Computed values

formula, system, theory, remark, "removal energy (at the easiest site found, with any ligands taken from the surface) [eV]"
"initially clean, unterminated 4H-SiC(11-20) after adsorbing 11.2 nm⁻² of F", "removal of one surface atom as SiF4(g), 1.07 nm^2 surface supercell", HSE06//r2SCAN+rVV10, "not checked against measurements; a rebuilt layer, which a real surface needn't reach; an upper bound", 2.82
clean Rh(111) surface after uptake of 5.4 O atoms/nm², "removal of one surface atom as Rh(g), 0.75 nm^2 surface supercell", RPBE//r2SCAN+rVV10, not checked against measurements; an upper bound; r2SCAN+rVV10's magnetism here may be an artefact, 5.83